Computed values

La-In-Ga compound La2InGa in P4/mmm by DFT-PBEsol => Debye temperature derived from elastic moduli 203.6 K
titanium tin sulfide (TiSnS4) in P3m1, (0001)-plane biaxial strain: -3%, cell clamped out of plane by r2SCAN+rVV10 => energy difference ΔE with respect to the unstrained lattice 23.19 meV atom⁻¹, average of the two in-plane principal stresses (tension taken as positive) -6.173 GPa
Nb-Ru-Mo compound NbRuMo4 in Cmmm by BEEF-vdW => D(E) averaged from about 0.2 eV below to about 0.2 eV above E_F 0.930 states/eV per atom
Rb3AsSe4 in I-43m by vdW-DF2 => E_form -0.94 eV/atom